[HSE06+D3] ZrTeS4 [P2/m, monoclinic] (remark: without LO-TO splitting): highest Γ-point phonon frequency = 328 cm⁻¹
[BLYP] Mg3Sb2O8 [R-3m, rhombohedral]: me* = 0.31 m0
[SevenNet-0 (machine-learned potential)] HfTiWC2 [R3m, rhombohedral]: E_form = -0.63 eV per atom
[BLYP] ordered ScZn0.75Mg0.25 [R-3m, rhombohedral]: theoretical Eg = 0.00 eV
[r2SCAN] tungsten mononitride (WN) [Pm-3m, cubic], +1% (001) biaxial strain: density of states N(E) averaged over approximately EF ± 0.2 eV = 0.264 states/eV per atom, free-carrier plasma energy averaged over all directions = 5.439 eV, free-carrier plasma energy in the ab plane = 5.456 eV, bare c-axis plasma frequency ωp,c = 5.405 eV, orientationally averaged ρλ figure of merit = 11.90 10⁻¹⁶ Ω m², basal-plane ρλ = 11.87 10⁻¹⁶ Ω m²
[MACE-MPA-0 (machine-learned potential)] ordered Bi2AsTe0.5Se1.5 [Cm, monoclinic]: bulk modulus = 24 GPa
[PET-OMat-S (machine-learned potential)] Ag3RbS2 [P-4m2, tetragonal], under an applied pressure of 0.5 GPa: lowest zone-center optical phonon frequency (negative if imaginary) = -75.75 cm⁻¹
[LAK] ZrIr2Ga [P4/mmm, tetragonal]: E_form = -0.82 eV per atom
[HISS] Cd4Hg2S3Te3 [Cm, monoclinic]: orientationally averaged effective hole mass (harmonic average) = 0.270 m0
[r2SCAN] PbB2ZrS3O3 [P1, triclinic]: crystallographic density Dx = 4.451 g cm⁻³, avg. NN distance rNN = 1.707 angstrom, lattice parameter along the a axis = 5.597 angstrom, b-axis lattice constant = 5.629 angstrom, lattice constant c = 7.017 angstrom, mean shortest distance from O to any other atom = 1.351 angstrom
[PET-OMAD-S (machine-learned potential)] NbIr [P4/mmm], -1.6% biaxial strain in the (110) plane: total energy per atom referenced to zero strain = 7.528 meV/atom, average in-plane stress (tensile positive) = -5.256 GPa
[PET-OMAD-S (machine-learned potential)] Hf2WAl3 [R-3m, rhombohedral], +1.5% [0001] uniaxial strain: atomic volume = 17.3 Å³/atom
[r2SCAN+D3(BJ)] tellurium disulfide (TeS2) [P-3m1, trigonal]: atomic volume = 24.4 Å³/atom
[r2SCAN] L12 PdAu3 [Pm-3m, cubic] (remark: doubtful): density of states N(E) averaged over approximately EF ± 0.2 eV = 0.278 states/eV per atom, mean Fermi velocity ⟨vF⟩ = 9.199 10⁵ m/s
[PET-OMat-S (machine-learned potential)] Y3Ru2Cu [P4/mmm]: bulk modulus = 91 GPa
[HSE06] HfSe [I41md, tetragonal]: atomic volume = 19.0 Å³/atom
[PBEsol] ScPdSn [P63mc]: lowest zone-center optical phonon frequency (negative if imaginary) = 78.50 cm⁻¹
[optB88-vdW] Ti3In3Al2 [P-62m, hexagonal] (remark: doubtful: it includes the strain energy of another functional's geometry): E_form = -0.18 eV per atom
[DD-PBE0] beryllium monosulfide (BeS) [P-3m1, trigonal], -2% (0001) biaxial strain: theoretical Eg (direct) = 6.575 eV
[rVV10] CdMnSn [P4/nmm, tetragonal] (remark: not the ground state): density of states N(E) averaged over approximately EF ± 0.4 eV = 0.733 states/eV per atom, maximum zone-centre vibrational frequency of the computational cell = 202.3 cm⁻¹, max. atomic spin moment ms = 3.329 Bohr magnetons
[PBEsol] ordered RbNaSe0.5Te0.5 [P4mm, tetragonal], at the lattice parameters of Cs2Na2SeTe: lowest zone-center optical phonon frequency (negative if imaginary) = 44.93 cm⁻¹, average high-frequency dielectric constant = 4.178, n∞ (orientational average) = 2.044
[PBEsol] Sr2CdPbTe4 [P2/m, monoclinic]: theoretical Eg = 0.89 eV
[optB86b-vdW] PbGe2F6 [C2/m] (remark: doubtful: it includes the strain energy of another functional's geometry): E_form = -2.28 eV per atom
[PBEsol] Li2AuCoO4 [Pm, monoclinic] (remark: doubtful): me* = 7.65 m0
[WC] D019 WCo3 [P63/mmc, hexagonal], -1% [0001] uniaxial strain: net magnetization = 0.21 μB/atom
[EV93] MgGa2HfO6 [R3, rhombohedral]: average high-frequency dielectric constant = 3.996, n∞ (orientational average) = 1.999, birefringence n∥ − n⊥ relative to the optic axis = -0.045
[HSE06] Ta5W [C2/m, monoclinic]: atomic volume = 17.7 Å³/atom
[PET-OMAD-S (machine-learned potential)] ordered Ge0.4Sn0.6 [R3m, rhombohedral], biaxially strained by +4.5% in the (0001) plane, cell otherwise fixed: total energy per atom referenced to zero strain = 37.69 meV/atom, average in-plane stress (tensile positive) = 4.065 GPa
[PBEsol] ordered ZnS0.375Se0.625 [R3m, rhombohedral] (remark: without LO-TO splitting): highest Γ-point phonon frequency = 328 cm⁻¹
[WC] Al5N2P3 [Imm2]: atomic volume = 15.9 Å³/atom
[PET-OMat-S (machine-learned potential)] NaKZnS2 [P3m1, trigonal] (remark: without LO-TO splitting): highest Γ-point phonon frequency = 312 cm⁻¹
[PET-OMat-S (machine-learned potential)] ZrNiGe [P4/nmm, tetragonal]: bulk modulus = 145 GPa